Crystal	Case	Method	Remark	min(a_pc, b_pc, c_pc) [Å]	Length of the middle pseudocubic axis [Å]	Longest edge of the pseudocubic cell [Å]
P42/nmc tetragonal ZrO2 containing 3.12% magnesium and 3.12% tungsten on the metal sites	cell and ions relaxed to zero stress, single Zr30MgWO64 SQS cell	HSE06	not checked against measurements; the tetragonal cell is distorted, and is tetragonal only on average	5.075	5.077	5.234